Simulation summary

Task: estimate the HSE06 result for InLa₂Pd₆ (P-3m1).
Answer: enthalpy of formation -0.93 eV atom⁻¹